First-principles data

Task: estimate the GGA-PBEsol result for the band of the torsion of OH bonded to Si (mixed with the bend of OH bonded to Hf; one mode per cell) at the reacting site after the step O-Hf(C5H5)(NMe2)(OH)* + H2O → O-Hf(C5H5)(OH)2* + HNMe2 (earlier: HfCp(NMe2)3 binds at O-H and loses NMe2 as HNMe2, then H2O replaces the grafted group's NMe2 with OH, releasing HNMe2) on OH-terminated α-cristobalite SiO₂(101) with 4.9 single Si-OH groups per nm² (cell area 1.6 nm²) (remark: such values missed their lab check in r2SCAN+rVV10; the product may have lower forms).
Answer: harmonic wavenumber 803 cm-1